Within PET-OMAD-S (machine-learned potential), a neutral As-on-Al antisite defect (next to 1 N) in InAl3N3As in P3m1 (biaxially strained by +3% in the (0001) plane (ordered-cell indices), supercell of 32 atoms, chemical potentials of the pure elements) is found to have a defect formation enthalpy ΔHf of 0.52 eV.
Within revPBE+D3(BJ), the (11-20) surface of Li2SnN2 in P-3m1 (9.8 Å film) is found to have an ionisation energy of 4.17 eV.
Si4Ge3C in P-43m was studied in LDA, where its average DOS within approximately ±0.4 eV of the Fermi level equals 0.090 states/eV per atom and its alloy formation enthalpy from the F-43m parent compounds SiC and SiGe equals 259.1 meV/atom.
Within PBE, a (010) film of BaSrMg2 (about 8 Å thick (on the ordered crystal's own axes)) is found to have a workfunction of 2.69 eV.
Within PBEsol, a neutral S-on-Se antisite (site 1 of 2) in a sheet of Hf3S4Se2 (27-atom cell) (remark: doubtful) is found to have an ionisation energy of 5.99 eV.
Within PBE, Zn incorporated on the Bi sublattice in a sheet of BiSbSeTe2 (on 1 of 4 sublattice sites) (remark: doubtful) is found to have a workfunction of 5.18 eV.
The (100) surface of Mg3F2Br4 in I4/mmm (7.7 Å film) was studied in PBEsol, where its surface energy equals 0.12 J m⁻².
Tl2Ga2SeTe3 in Cmcm was studied in LDA, where its calculated energy band gap equals 0.43 eV.
A neutral Ga vacancy (site 1 of 4) in Ga4AlAs5 in Cm (30-atom cell) was studied in PBE, where its mean radial displacement of the defect's first coordination shell (positive outward) equals -0.226 Å and its largest displacement of a host atom equals 0.274 Å.
NiBr2 in R-3m was studied in PBE+D3(BJ), where its formation energy from the elements equals -0.59 eV atom⁻¹. In experiments on it, the formation enthalpy is -212.2 kJ/mol (298 K).
BiSbSTe2 in R3m was studied in PBE+D3(BJ), where its bulk elastic modulus equals 40 GPa.
An atomically thin sheet of ordered InTe0.5Se0.5 in R3m (1-layer-thick film) was studied in PBE+D4 (remark: doubtful), where its ionisation energy equals 5.28 eV.
Cd incorporated on the Al sublattice (site 2 of 3) in ordered Ga0.625Al0.375Se in P3m1 (on 1 of 12 sublattice sites) was studied in vdW-DF, where its net magnetic moment of the simulation cell (spin only) equals 0.961 Bohr magnetons and its highest spin magnetic moment among all atomic sites equals 0.124 Bohr magnetons.
Within r²SCAN, Zn incorporated on the Ni sublattice (12-fold site) in Ni6TlAlN2 in P4/mmm (8.33% Zn doping) is found to have an average DOS within approximately ±0.4 eV of the Fermi level of 0.452 states/eV per atom.
Within WC, Cd(001) in I4/mmm (film thickness 4.3 Å) (remark: doubtful) is found to have an average DOS within approximately ±0.2 eV of the Fermi level of 0.559 states/eV per atom.
Within PBEsol, epsilon-TaN(10-10) in P-62m (film thickness 10.5 Å) is found to have an average DOS within approximately ±0.2 eV of the Fermi level of 0.452 states/eV per atom.